{"compound": "slab model of the antipolar orthorhombic Pbca HfO₂ (001) surface (free-standing, 6 cation layers)", "system": "indexed on a 10.0 × 5.2 × 5.0 Å cell, bare, doped with 1 Si for Hf per 52 Å² cell, dopants in the outermost cation layer", "method": "one-shot HSE06 on r2SCAN+rVV10 orbitals and geometries", "remark": "not checked against measurements", "Si substitution energy referenced to α-cristobalite (taken up) and monoclinic HfO₂ (given off) [eV per Si]": -0.031}
{"compound": "unsupported (111) nanosheet comprising 6 cationic layers of m-ZrO₂ (P21/c)", "system": "bare, doped with 1 Si for Zr per 49 Å² cell, dopants in the second cation layer", "method": "LDA on r2SCAN+rVV10 geometries", "remark": "not checked against measurements", "Si substitution energy referenced to α-cristobalite (taken up) and monoclinic ZrO₂ (given off) [eV per Si]": 1.314, "dopant-induced shift in the vacuum-level step ΔE_vac (dopant side minus far side) [eV]": -0.03}